Calculated properties

Compound, Symmetry, Case, Theory, Remark, γ_surf [J/m^2]
Cu2AgAsS4(101) surface, "I-42m, tetragonal", -, r2SCAN, -, 0.4
Zr3Y2Si4(001) surface, "P21/c, monoclinic", -, r²SCAN+rVV10, -, 1.9
TlMn8Sr8Na7H48(100) surface, "Imm2, orthorhombic", -, r2SCAN, may be polar, 0.4
HgPb23O24(102) surface, "Amm2, orthorhombic", -, r²SCAN+rVV10, -, 0.4
Sc4TiN5, I4/mmm, (001) surface, r2SCAN, -, 1.3
Rh2CaGe2(001) surface, "I4/mmm, tetragonal", -, LDA, -, 1.2
Ba3Ga4O9, R-3m, (0001) surface, r2SCAN, perhaps lowered by a distortion, 1.1
MnBa2O3(11-1) surface, "C2/c, monoclinic", -, r2SCAN, -, 0.8
SnBe2GeP4(213) surface, "I-4, tetragonal", -, r²SCAN+rVV10, may be polar, 1.4
C40 TaGe2(10-10) surface, -, -, r2SCAN, -, 1.6
La3InTe6, Pnnm, (110) surface, r2SCAN, -, 0.5
hcp Sc(20-21) surface, -, -, r2SCAN, -, 1.3
La5Zn2O2, Ima2, (011) surface, r²SCAN+rVV10, -, 1.0
Sn2Nb(001) surface, "Fddd, orthorhombic", -, r2SCAN, -, 1.1
TaZnO3(100) surface, "P-1, triclinic", -, r2SCAN, -, 0.7
Co4FeTiSi2(312) surface, "P4/mmm, tetragonal", -, r2SCAN, -, 2.7
Ga2Fe3(02-21) surface, "R-3m, rhombohedral", -, r2SCAN, perhaps lowered by a distortion, 1.6
UK4O5(-111) surface, "P-1, triclinic", -, r2SCAN, -, 0.4
Pt2BaP3(10-1) surface, "P21/c, monoclinic", -, r²SCAN+rVV10, may be polar, 1.2
Mn6Si2B, P-62m, (11-21) surface, r2SCAN, -, 1.9
Sn3GaZr5(11-20) surface, "P63/mcm, hexagonal", -, r2SCAN, -, 1.7
Co3Mn4(40-41) surface, "R-3, rhombohedral", -, r2SCAN, -, 2.4
PdNb3(221) surface, "Pm-3n, cubic", -, r2SCAN, -, 2.5
GaInCu2Te4(110) surface, "I-4, tetragonal", -, r2SCAN, -, 0.4
Pb3La4(100) surface, "I-43d, cubic", -, r2SCAN, -, 0.9
Ba4ZnSi3, Amm2, (001) surface, r2SCAN, -, 0.3
Zr3HfO(21-31) surface, "R-3, rhombohedral", -, r2SCAN, -, 2.0
orthorhombic FeLuO3(001) surface, "Pnma, orthorhombic", -, r2SCAN, -, 1.5
TcBi23Te24Se24(100) surface, "Cm, monoclinic", -, r²SCAN+rVV10, -, 0.3
TiP-type HfP(20-23) surface, -, -, r2SCAN, -, 1.7
SnGe2Si(213) surface, "I-42d, tetragonal", -, PBEsol, may be polar, 1.0
SnAlCuS4(110) surface, "Imma, orthorhombic", -, r²SCAN+rVV10, -, 0.7